Simulation summary

Q: What does DFT-LDA give for Zr₃Te₂S [R32] (remark: doubtful: it includes the strain energy of another functional's geometry)?
A: The ΔH_mix relative to ZrTe (P6̄m2) and ZrS (P6̄m2) is 119.5 meV/atom.